Calculated properties

With r2SCAN+rVV10, we obtain for the etch step (*Si)2(*SiF)Si• + HF(g) → (*Si)2(*SiF)SiF + H(g) (the dangling bond taking F from HF) on Si(100)-(2×1) passivated with one F per dimer atom (two per dimer) (1.18 nm² cell) a d(Si–F) of the new bond in the product of 1.60 Å.